First-principles data

- the reaction N2H4* → NH2NH* + H* on Mo(321) precovered with 2.7 CH2CHCH2 per nm², 1.11 nm² cell: RPBE//rev-vdW-DF2 activation barrier for the back reaction starting from separately adsorbed products 1.32 eV, difference in gas-referenced transition-state energy between the covered and clean surfaces (covered − clean) 0.60 eV
- the aqueous cleavage of the Si-N bond of Si(OH)3-NHSi(OH)3 (a cluster model of silicon nitride) by water (helped by NH3), 3 further explicit waters, etchant at 1 mol/L, associative path: ωB97M-V/C-PCM//B3LYP-D4 (remark: this method missed its lab check; ωB97M-V's Si-N barriers are far below those from measured etch rates) overall free-energy barrier ΔG‡ (25 °C, largest climb from the reactants or any earlier minimum) 67.6 kJ/mol, per-bond log10 TST rate (rate in s⁻¹) for 1 M etchant at T = 25 °C 1.0
- clean wurtzite ZnO(10$\bar{1}$0), N atom (in C2H6N; bonded to 2 C, and to 2 Zn of the surface) of the adsorbed product of the step Zr(NMe2)4 → Zr(NMe2)3* + NMe2*, coverage 0.75 per nm²: PBEsol ΔSCF on r²SCAN+rVV10 geometries (remark: its lab check passed, but had no case like this; the product may have lower forms) E$_B$(N 1s) (adsorbate-free surface E$_{vac}$ = 0, calibrated to one experimental line) 403.35 eV
- bare MgO(100), O atom (bonded to C, and to Mg of the surface; one of 2 alike) of intact adsorbed CoCp(CO)2, coverage 0.71 per nm²: PBEsol ΔSCF on r²SCAN+rVV10 geometries (remark: its lab check passed, but had no case like this; less sure, as electrons probably drifted into a level that the hole pulls down) E$_B$(O 1s) (adsorbate-free surface E$_{vac}$ = 0, calibrated to one experimental line) 538.68 eV, O 1s CLS relative to the substrate component 4.65 eV
- the reaction SiH3N(CH3)2* → N(CH3)2* + SiH3* on Si-terminated NbSi2(10-12) precovered with 9.1 Cl per nm², 1.53 nm² cell: rev-vdW-DF2 (remark: this method missed its lab check on clean surfaces' barriers; the surface itself rearranges; an adsorbed state may be short-lived; the layer has a lower arrangement that the search missed; the layer rearranges into a higher form than its reference, and a lower one may exist; the search may have missed a lower arrangement of the layer; may include a further rebuilding of the surface) activation energy from the adsorbed reactant 1.16 eV
- β-Si3N4(0001) with 6.0 NH2 and 6.0 NH per nm², etch step (*N)2(*NH)Si(CF3) + HF(g) + H2O(g) → (*N)2SiF(CF3) + *NH2 + H2O(g) (HF breaking the Si-N back bond (to *NH), with H2O as the proton's relay), 1.50 nm² cell: HSE06-D3(BJ)//r²SCAN+rVV10 (remark: r2SCAN+rVV10 missed its lab check on barriers; a lower path may exist; the path runs on past a lower adduct) barrier height relative to the separated reactants 1.02 eV, back-reaction barrier from an intermediate 1.28 eV
- adsorbate-free Au (111) facet, Si atom (in SiH3; bonded to 3 H, and to Au of the surface) of the adsorbed product of the step SiH4 → SiH3* + H*, coverage 0.86 per nm²: r²SCAN on r²SCAN+rVV10 geometries (remark: the real surface's full reconstruction is left out; the product may have lower forms) ground-state QTAIM charge of Si 2.38 e, Bader charge of Si with the core hole (hole charge included) 1.26 e, increase in the adsorbate's Bader electron population with the core hole (an overestimate of the charge transfer) 1.06
- bare Si(100), with buckled dimers (p(2×2)), C atom (in C5H5; bonded to H and 2 C; C-C 1.36 to 1.47 Å; one of 2 alike) of the adsorbed product of the step MgCp2 → Mg(C5H5)* + C5H5*, coverage 0.85 per nm²: HSE06 ΔSCF on r²SCAN+rVV10 geometries (remark: not checked against measurements; the product may have lower forms; less sure, as electrons probably drifted into a level that the hole pulls down) C 1s binding energy minus that of C bonded to H, 2 C and Mg in gaseous MgCp2 -0.29 eV
- SiO$_2$ (amorphous, OH surface density 4.1/nm²), etch step (*O)SiF3 + CHF3(g) → *OCHF2 + SiF4(g) (CHF3 breaking the last Si-O back bond; once the site has reacted with 2 HF), at the Si that starts bonded to F at 1.56, F at 1.57, F at 1.57 and O at 1.60 Å, whose 1.60 Å bond breaks, 1.45 nm² cell: RPBE//r²SCAN+rVV10 (remark: not checked against measurements; a better way to the gas may need less; one patch of a glass that a learned potential made; one site of one small amorphous model; the surface is metastable, as it has a lower form) desorption energy E$_{des}$ of the volatile product -0.38 eV
- a-Al$_2$O$_3$-coated a-SiO$_2$, O atom (bonded to 3 Al at 1.78 to 1.88 Å; 2.6 Å from the defect's centre; 5.4 Å into the amorphous Al2O3 from the interface) at an O vacancy (charge -2; 5.2 Å into the amorphous Al2O3 from the interface) in a stack: r²SCAN ΔSCF on HSE06 geometries (remark: atoms' shifts narrowly missed their lab check; one small model of the interface) O 1s XPS peak shift toward higher binding energy from the average position inside the amorphous Al$_2$O$_3$ before the defect is introduced -0.83 eV
- amorphous HfO$_2$ with 6.7 F atoms/nm², O atom (bonded to 2 H, and to Hf of the surface; donating an H bond to F) of intact adsorbed H2O, coverage 0.84 per nm²: r²SCAN ΔSCF on r²SCAN+rVV10 geometries (remark: its lab check passed, but had no case like this; one small patch, and a learned potential made the glass; the surface is metastable, as it has a lower form; a bond of the surface opens) E$_B$(O 1s) (adsorbate-free surface E$_{vac}$ = 0, calibrated to one experimental line) 540.09 eV, O 1s CLS relative to the substrate component 4.46 eV, O 1s initial-state shift vs. the substrate line 2.10 eV, O 1s XPS shift due to final-state effects, measured from the substrate's own peak 2.36 eV
- adsorbate-free Ta (110) facet, surface Ta atom (bonded to H and 10 Ta, and to 2 Si of the adsorbate; 0.1 Å above the adsorbate-free surface's top heavy atom) beside reacted Si2H6 (split into H2Si2 (on Ta) and 4 × H (on Ta)), coverage 0.81 per nm²: PBEsol ΔSCF on r²SCAN+rVV10 geometries (remark: its lab check passed, but had no case like this; other products may be lower) Ta 4f7/2 core-level binding energy relative to E$_F$ (calibrated against one experimental peak) 21.91 eV, Ta 4f7/2 CLS relative to the substrate component 0.34 eV